{"formula": "AlCuO6Sn2", "sg": "R3", "xc": "rigid-ion Morse (force field)", "elastic tensor component C44 [GPa]": 52.48, "νH": 0.318, "aggregate compressional wave velocity VP [km s⁻¹]": 6.112, "shear sound speed (polycrystalline) [km s⁻¹]": 3.158, "Debye temperature from elastic constants [K]": 482.9}
{"formula": "NiRh2Sc", "sg": "P4/mmm", "xc": "PET-OMat-S (machine-learned potential)", "elastic tensor component C44 [GPa]": 99.41, "νH": 0.314, "aggregate compressional wave velocity VP [km s⁻¹]": 5.300, "shear sound speed (polycrystalline) [km s⁻¹]": 2.759, "Debye temperature from elastic constants [K]": 378.0}
{"formula": "N2STi2", "sg": "I4/mmm", "xc": "PET-OMAD-S (machine-learned potential)", "elastic tensor component C44 [GPa]": 15.57, "νH": 0.388, "aggregate compressional wave velocity VP [km s⁻¹]": 7.606, "shear sound speed (polycrystalline) [km s⁻¹]": 3.252, "Debye temperature from elastic constants [K]": 431.4}
{"formula": "CaAuSi", "sg": "P4/nmm", "xc": "MACE-MPA-0 (machine-learned potential)", "elastic tensor component C44 [GPa]": 31.53, "νH": 0.311, "aggregate compressional wave velocity VP [km s⁻¹]": 3.977, "shear sound speed (polycrystalline) [km s⁻¹]": 2.081, "Debye temperature from elastic constants [K]": 246.8}
{"formula": "Ag2HgGeS4", "sg": "I-42m", "xc": "DFT-PBEsol", "elastic tensor component C44 [GPa]": 23.81, "highest Gamma-point phonon wavenumber of the calculated cell [1/cm]": 363.0, "νH": 0.378, "aggregate compressional wave velocity VP [km s⁻¹]": 3.947, "shear sound speed (polycrystalline) [km s⁻¹]": 1.747, "Debye temperature from elastic constants [K]": 208.1}
{"formula": "Nb4Se3S", "sg": "P-6m2", "xc": "PET-OMAD-S (machine-learned potential)", "elastic tensor component C44 [GPa]": 112.8, "highest Gamma-point phonon wavenumber of the calculated cell [1/cm]": 337.6, "mixing enthalpy with respect to P-6m2 NbS and P-6m2 NbSe [meV/atom]": 1.573, "νH": 0.308, "aggregate compressional wave velocity VP [km s⁻¹]": 5.532, "shear sound speed (polycrystalline) [km s⁻¹]": 2.916}
{"formula": "CaRhSi3", "sg": "I4mm", "xc": "PET-OMAD-S (machine-learned potential)", "elastic tensor component C44 [GPa]": 44.80, "νH": 0.348, "aggregate compressional wave velocity VP [km s⁻¹]": 5.775, "shear sound speed (polycrystalline) [km s⁻¹]": 2.786, "Debye temperature from elastic constants [K]": 363.7}
{"formula": "VMn2", "sg": "I4/mmm", "xc": "PET-OMat-S (machine-learned potential)", "elastic tensor component C44 [GPa]": 94.91, "νH": 0.279, "aggregate compressional wave velocity VP [km s⁻¹]": 6.486, "shear sound speed (polycrystalline) [km s⁻¹]": 3.593, "Debye temperature from elastic constants [K]": 527.1}
{"formula": "AlAs2In3Sb2", "sg": "P3m1", "xc": "DFT (LDA)", "elastic tensor component C44 [GPa]": 20.58, "νH": 0.302, "calculated Vickers hardness (empirical relation) [GPa]": 3.694, "aggregate compressional wave velocity VP [km s⁻¹]": 3.984, "shear sound speed (polycrystalline) [km s⁻¹]": 2.122, "Debye temperature from elastic constants [K]": 229.2}
{"formula": "C2Hf3In2Zr", "sg": "P3m1", "xc": "MACE-MPA-0 (machine-learned potential)", "elastic tensor component C44 [GPa]": 81.34, "νH": 0.243, "aggregate compressional wave velocity VP [km s⁻¹]": 4.886, "shear sound speed (polycrystalline) [km s⁻¹]": 2.846, "Debye temperature from elastic constants [K]": 359.4}
{"formula": "CGeSn10", "sg": "P3m1", "xc": "PET-OMat-S (machine-learned potential)", "elastic tensor component C44 [GPa]": 17.83, "νH": 0.301, "calculated Vickers hardness (empirical relation) [GPa]": 2.735, "aggregate compressional wave velocity VP [km s⁻¹]": 3.414, "shear sound speed (polycrystalline) [km s⁻¹]": 1.821, "Debye temperature from elastic constants [K]": 190.3}
{"formula": "CdP2Rb2Zn", "sg": "P-6m2", "xc": "BEEF-vdW", "elastic tensor component C44 [GPa]": 13.09, "νH": 0.235, "aggregate compressional wave velocity VP [km s⁻¹]": 3.781, "shear sound speed (polycrystalline) [km s⁻¹]": 2.226, "Debye temperature from elastic constants [K]": 236.5}
{"formula": "BaCaCdZn", "sg": "F-43m", "xc": "DFT-PBEsol", "elastic tensor component C44 [GPa]": 17.02, "isotropically averaged Drude plasma energy [eV]": 3.819, "mean ρ0 × λ over crystal directions [10⁻¹⁶ Ω m²]": 16.82, "νH": 0.287, "aggregate compressional wave velocity VP [km s⁻¹]": 3.121, "shear sound speed (polycrystalline) [km s⁻¹]": 1.706}
{"formula": "AgLuZn", "sg": "P-62m", "xc": "SevenNet-l3i5 (machine-learned potential)", "remark": "doubtful: it relaxed to a cell whose proportions differ from the given one's by over 8%", "elastic tensor component C44 [GPa]": 26.97, "νH": 0.380, "aggregate compressional wave velocity VP [km s⁻¹]": 3.289, "shear sound speed (polycrystalline) [km s⁻¹]": 1.446, "Debye temperature from elastic constants [K]": 178.7}
{"formula": "C2Hf3P", "sg": "P-3m1", "xc": "SevenNet-0 (machine-learned potential)", "elastic tensor component C44 [GPa]": 136.1, "νH": 0.245, "aggregate compressional wave velocity VP [km s⁻¹]": 5.320, "shear sound speed (polycrystalline) [km s⁻¹]": 3.090, "Debye temperature from elastic constants [K]": 421.0}
{"formula": "RbBaHgAs", "sg": "F-43m", "xc": "DFT-PBEsol", "elastic tensor component C44 [GPa]": 19.14, "νH": 0.254, "aggregate compressional wave velocity VP [km s⁻¹]": 2.799, "shear sound speed (polycrystalline) [km s⁻¹]": 1.607, "Debye temperature from elastic constants [K]": 166.6}
{"formula": "BaCaOTe", "sg": "P63mc", "xc": "SevenNet-0 (machine-learned potential)", "elastic tensor component C44 [GPa]": 16.98, "νH": 0.350, "aggregate compressional wave velocity VP [km s⁻¹]": 3.639, "shear sound speed (polycrystalline) [km s⁻¹]": 1.746, "Debye temperature from elastic constants [K]": 184.6}
{"formula": "LaPdCuZn", "sg": "R3m", "xc": "PET-OMat-S (machine-learned potential)", "elastic tensor component C44 [GPa]": 20.83, "νH": 0.331, "aggregate compressional wave velocity VP [km s⁻¹]": 3.737, "shear sound speed (polycrystalline) [km s⁻¹]": 1.877, "Debye temperature from elastic constants [K]": 229.5}
{"formula": "YSeF (yttrium fluoroselenide)", "sg": "P4/nmm", "xc": "SevenNet-l3i5 (machine-learned potential)", "elastic tensor component C44 [GPa]": 41.67, "νH": 0.313, "aggregate compressional wave velocity VP [km s⁻¹]": 5.130, "shear sound speed (polycrystalline) [km s⁻¹]": 2.675, "Debye temperature from elastic constants [K]": 339.6}
{"formula": "AgTi2V", "sg": "P42/mmc", "xc": "PET-MAD-S 1.6 (machine-learned potential)", "elastic tensor component C44 [GPa]": 41.24, "νH": 0.324, "aggregate compressional wave velocity VP [km s⁻¹]": 5.473, "shear sound speed (polycrystalline) [km s⁻¹]": 2.794, "Debye temperature from elastic constants [K]": 371.0}
{"formula": "CuTlTe2", "sg": "I-42d", "xc": "PET-MAD-S 1.6 (machine-learned potential)", "elastic tensor component C44 [GPa]": 26.84, "νH": 0.323, "aggregate compressional wave velocity VP [km s⁻¹]": 3.173, "shear sound speed (polycrystalline) [km s⁻¹]": 1.622, "Debye temperature from elastic constants [K]": 171.6}
{"formula": "LiBeAs", "sg": "P63mc", "xc": "PET-MAD-S 1.6 (machine-learned potential)", "elastic tensor component C44 [GPa]": 64.89, "νH": 0.140, "aggregate compressional wave velocity VP [km s⁻¹]": 6.397, "shear sound speed (polycrystalline) [km s⁻¹]": 4.138, "Debye temperature from elastic constants [K]": 569.4}
{"formula": "P2ScV2Zr", "sg": "I4mm", "xc": "PET-OMAD-S (machine-learned potential)", "elastic tensor component C44 [GPa]": 95.85, "νH": 0.293, "aggregate compressional wave velocity VP [km s⁻¹]": 6.743, "shear sound speed (polycrystalline) [km s⁻¹]": 3.649, "Debye temperature from elastic constants [K]": 492.4}
{"formula": "AgPd2Pt", "sg": "P4/mmm", "xc": "SevenNet-0 (machine-learned potential)", "elastic tensor component C44 [GPa]": 62.70, "νH": 0.368, "aggregate compressional wave velocity VP [km s⁻¹]": 4.053, "shear sound speed (polycrystalline) [km s⁻¹]": 1.852, "Debye temperature from elastic constants [K]": 246.2}